[r2SCAN-D4//PBE0-D3(BJ)] gas-phase reaction Se(OEt)2 → Se(OEt) + OEt (remark: not checked against measurements): bond strength as the dissociation enthalpy at T = 298 K = 221.2 kJ mol⁻¹
[PBE0-D3(BJ)] the gas-phase reaction BiCl2(OtBu) → BiCl2 + OtBu (remark: not checked against measurements): bond strength as the dissociation enthalpy at T = 298 K = 242.6 kJ mol⁻¹, ΔS_rxn at 298 K and 1 bar = 182 J/(mol K)
[r2SCAN-D4//PBE0-D3(BJ)] gas-phase reaction Rh(thd)(C2H4)2 → Rh(C2H4)2 + thd, thd: 2,2,6,6-tetramethyl-3,5-heptanedionato (remark: not checked against measurements): bond strength as the dissociation enthalpy at T = 298 K = 384.1 kJ mol⁻¹
[PBE0-D3(BJ)] the gas-phase reaction GeMe3I → GeMe2I + Me: bond strength as the dissociation enthalpy at T = 298 K = 318.5 kJ mol⁻¹, ΔS_rxn at 298 K and 1 bar = 172 J/(mol K)
[ωB97M(2)//PBE0-D3(BJ)] gas-phase reaction FeCpCl(CO)2 → FeCpCl(CO) + CO (remark: this method missed its lab check; far from the other functionals; a ground state's spin is unsure): bond strength as the dissociation enthalpy at T = 298 K = 224.4 kJ mol⁻¹
[ωB97M-V//PBE0-D3(BJ)] gas-phase reaction Pd(C5Me5)2 → Pd(C5Me5) + C5Me5 (remark: not checked against measurements; a ground state's spin is unsure): bond strength as the dissociation enthalpy at T = 298 K = 249.6 kJ mol⁻¹, free energy change ΔG for the reaction at 298 K, 1 bar = 176 kJ mol⁻¹, free energy change ΔG for the reaction at 500 K, 1 bar = 127 kJ mol⁻¹, free energy change ΔG for the reaction at 700 K, 1 bar = 78 kJ mol⁻¹
[CCSD(T)//PBE0-D3(BJ)] gas-phase reaction AlCl2(NHiPr) → AlCl2 + NHiPr (remark: not checked against measurements): bond strength as the dissociation enthalpy at T = 298 K = 425.3 kJ mol⁻¹
[CCSD(T)//PBE0-D3(BJ)] gas-phase reaction SnMe3(SiH3) → SnMe2(SiH3) + Me: bond strength as the dissociation enthalpy at T = 298 K = 285.1 kJ mol⁻¹
[ωB97M-V//PBE0-D3(BJ)] gas-phase reaction FeBr2 → FeBr + Br (remark: unsure, as CCSD(T) disagrees; a ground state's spin is unsure): bond strength as the dissociation enthalpy at T = 298 K = 381.6 kJ mol⁻¹, free energy change ΔG for the reaction at 298 K, 1 bar = 344 kJ mol⁻¹, free energy change ΔG for the reaction at 500 K, 1 bar = 318 kJ mol⁻¹, free energy change ΔG for the reaction at 700 K, 1 bar = 291 kJ mol⁻¹
[PBE0-D3(BJ)] gas-phase reaction La(NCO)3 → La(NCO)2 + NCO (remark: not checked against measurements): bond strength as the dissociation enthalpy at T = 298 K = 499.5 kJ mol⁻¹, ΔS_rxn at 298 K and 1 bar = 159 J/(mol K)
[ωB97M-V//PBE0-D3(BJ)] gas-phase reaction PdCl2(PMe3)2 → PdCl(PMe3)2 + Cl (remark: not checked against measurements): bond strength as the dissociation enthalpy at T = 298 K = 364.0 kJ mol⁻¹, free energy change ΔG for the reaction at 298 K, 1 bar = 318 kJ mol⁻¹, free energy change ΔG for the reaction at 500 K, 1 bar = 287 kJ mol⁻¹, free energy change ΔG for the reaction at 700 K, 1 bar = 257 kJ mol⁻¹
[CCSD(T)//PBE0-D3(BJ)] gas-phase reaction GeH2Me2 → GeH2Me + Me: bond strength as the dissociation enthalpy at T = 298 K = 331.8 kJ mol⁻¹
[ωB97M(2)//PBE0-D3(BJ)] gas-phase reaction Ru(iPr-fmd)3 → Ru(iPr-fmd)2 + iPr-fmd, iPr-fmd: N,N'-diisopropylformamidinato (remark: not checked against measurements): bond strength as the dissociation enthalpy at T = 298 K = 306.1 kJ mol⁻¹
[r2SCAN-D4//PBE0-D3(BJ)] gas-phase reaction HfCl → Hf + Cl (remark: not checked against measurements; spin-orbit coupling is treated only roughly; the program warned about an electronic state): bond strength as the dissociation enthalpy at T = 298 K = 475.3 kJ mol⁻¹
[ωB97M(2)//PBE0-D3(BJ)] the gas-phase reaction As(vinyl)3 → As(vinyl)2 + vinyl (remark: not checked against measurements): bond strength as the dissociation enthalpy at T = 298 K = 290.2 kJ mol⁻¹
[ωB97M-V//PBE0-D3(BJ)] gas-phase reaction Ru(EtCp)(dmpd) → Ru(EtCp) + dmpd, dmpd: 2,4-dimethylpentadienyl (remark: not checked against measurements; unsure, as CCSD(T) disagrees): bond strength as the dissociation enthalpy at T = 298 K = 505.6 kJ mol⁻¹, free energy change ΔG for the reaction at 298 K, 1 bar = 436 kJ mol⁻¹, free energy change ΔG for the reaction at 500 K, 1 bar = 388 kJ mol⁻¹, free energy change ΔG for the reaction at 700 K, 1 bar = 341 kJ mol⁻¹
[r2SCAN-D4//PBE0-D3(BJ)] the gas-phase reaction WF → W + F (remark: a ground state's spin is unsure): bond strength as the dissociation enthalpy at T = 298 K = 520.9 kJ mol⁻¹
[CCSD(T)//PBE0-D3(BJ)] gas-phase reaction HfF2(OH)2 → HfF(OH)2 + F (remark: not checked against measurements): bond strength as the dissociation enthalpy at T = 298 K = 671.9 kJ mol⁻¹
[r2SCAN-D4//PBE0-D3(BJ)] gas-phase reaction ZnMe(NCO) → ZnMe + NCO (remark: not checked against measurements): bond strength as the dissociation enthalpy at T = 298 K = 433.0 kJ mol⁻¹
[r2SCAN-D4//PBE0-D3(BJ)] gas-phase reaction Ta(CF3)Cl4 → Ta(CF3)Cl3 + Cl: bond strength as the dissociation enthalpy at T = 298 K = 376.1 kJ mol⁻¹
[CCSD(T)//PBE0-D3(BJ)] gas-phase reaction InCl2(OEt) → InCl2 + OEt (remark: not checked against measurements): bond strength as the dissociation enthalpy at T = 298 K = 293.5 kJ mol⁻¹
[CCSD(T)//PBE0-D3(BJ)] the gas-phase reaction OsO → Os + O (remark: not checked against measurements; spin-orbit coupling is treated only roughly; a ground state's spin is unsure; the program warned about an electronic state): bond strength as the dissociation enthalpy at T = 298 K = 429.4 kJ mol⁻¹
[PBE0-D3(BJ)] gas-phase reaction Ca(OH)2 → Ca(OH) + OH (remark: not checked against measurements): bond strength as the dissociation enthalpy at T = 298 K = 435.3 kJ mol⁻¹, ΔS_rxn at 298 K and 1 bar = 138 J/(mol K)
[r2SCAN-D4//PBE0-D3(BJ)] gas-phase reaction W(CO)5(thf) → W(CO)4(thf) + CO, thf: tetrahydrofuran (remark: this method missed its lab check): bond strength as the dissociation enthalpy at T = 298 K = 173.8 kJ mol⁻¹